[harmonic transition-state theory on r²SCAN+rVV10//rev-vdW-DF2] reaction MoCp(CO)2(NO)* → Mo(CO)2(NO)* + (Cp)* on Mo(111) (remark: the same calculation in rev-vdW-DF2 missed its lab check on barriers; an adsorbate's ring lies on the surface, and has nearly left its metal; it probably has a faster way to split): log10 k_fwd (s⁻¹) at 200 °C = 5.5, log10 k_fwd (s⁻¹) at 300 °C = 6.9, log10 k_fwd (s⁻¹) at 400 °C = 8.0
[r2SCAN] diamond-cubic Ge [Fd-3m], substitutional N next to a F interstitial, at the measured lattice, charge 0, C1 but nearly Cs symmetry, local vibrational mode: the highest of 4, mainly a stretch of Ge-F (remark: the structure may be metastable in r2SCAN): fraction of the mode's kinetic energy localized on the defect's F atom = 0.76, kinetic energy fraction of the mode localized on a Ge neighbor at 1.79 Å from the defect F = 0.13, fraction of the mode's kinetic energy localized on the defect's N atom = 0.11, displacement angle θ relative to ⟨111⟩ (defect F) = 11 degrees
[r²SCAN ΔSCF on r²SCAN+rVV10 geometries] α-cristobalite SiO2(101) with 4.9 single silanols per nm², surface O atom (bonded to H and Si, and to Mg of the adsorbate; 0.5 Å below the adsorbate-free surface's top heavy atom) beside the adsorbed product of the step O-Mg(EtCp)* + O3 → O-Mg(EtCpO3)* (earlier: Mg(EtCp)2 binds at O-H and loses EtCp as EtCpH), coverage 0.61 per nm² (remark: its lab check passed, but had no case like this; the product may have lower forms): O 1s core-level binding energy (CLBE, from the surface's pre-adsorption vacuum level, aligned to one measured peak) = 538.23 eV, oxygen 1s core-electron binding energy shift (ΔCEBE) from the same level in the substrate = 0.26 eV, O 1s XPS shift due to initial-state effects, measured from the substrate's own peak = 0.53 eV, final-state contribution to the O 1s core-level shift relative to the substrate peak = -0.27 eV
[r²SCAN+rVV10] single adatom of Co on Ta(110) with one quarter of its top-layer sites taken by Ru (remark: not checked against measurements; the added element's arrangement is assumed): activation energy for adatom hopping along the easiest direction = 0.769 eV, activation energy for adatom exchange with a surface atom = 0.990 eV